{"compound": "Mg2ScSn", "space_group": "P4/mmm", "system": "P = 2 GPa", "method": "r2SCAN meta-GGA", "density of states within about 0.2 eV of the Fermi level [states/eV per atom]": 0.344, "mean Fermi velocity [10⁵ m/s]": 6.859}
{"compound": "Sc2NiTl", "space_group": "P4/mmm", "method": "DFT-LDA", "density of states within about 0.2 eV of the Fermi level [states/eV per atom]": 0.652, "mean Fermi velocity [10⁵ m/s]": 4.406}
{"compound": "Sr2CuZn", "space_group": "R3m", "system": "uniaxial strain ε = +3.6% along [11-20]", "method": "r2SCAN meta-GGA", "density of states within about 0.2 eV of the Fermi level [states/eV per atom]": 0.680, "mean Fermi velocity [10⁵ m/s]": 5.052, "energy relative to the unstrained cell [meV/atom]": 3.205, "uniaxial stress, positive in tension [GPa]": 0.926}
{"compound": "MoVSe2Te2", "space_group": "P3m1", "method": "HSE06 hybrid DFT", "density of states within about 0.2 eV of the Fermi level [states/eV per atom]": 0.056, "spin polarisation near the Fermi level [%]": 99.05, "largest spin moment on one atom [μB]": 1.310}
{"compound": "MoPt2-type WPt2", "method": "rev-vdW-DF2", "density of states within about 0.2 eV of the Fermi level [states/eV per atom]": 0.562, "mean Fermi velocity [10⁵ m/s]": 5.568}
{"compound": "Zr2AuAg", "space_group": "Pmm2", "system": "in the Zr2AuZn lattice", "method": "HSE06 hybrid DFT", "density of states within about 0.2 eV of the Fermi level [states/eV per atom]": 0.828, "mean Fermi velocity [10⁵ m/s]": 3.807}
{"compound": "Sc2ZrZnCu2Al3", "space_group": "Amm2", "method": "DFT-LDA", "density of states within about 0.2 eV of the Fermi level [states/eV per atom]": 0.602}
{"compound": "Ga2NAs", "space_group": "P3m1", "system": "ε_biax = +0.5% in the (0001) plane", "method": "SCAN", "density of states within about 0.2 eV of the Fermi level [states/eV per atom]": 0.118, "energy relative to the unstrained cell [meV/atom]": 0.618, "mean in-plane stress, positive in tension [GPa]": 0.837}